First-principles data

Q: What does r²SCAN give for Rh₄Ru (I4/m, tetragonal)?
A: The mean atomic volume is 13.7 Å³ per atom.

Q: What does r²SCAN give for In₁₂O₂₈RuV₃ (Cm, monoclinic)?
A: The magnetic moment is 0.00 μ_B/atom.